Calculated properties

DFT (r2SCAN) gives AlSeBr [R3m] an E$_g$^dir (r2SCAN starting bands) of 3.25 eV.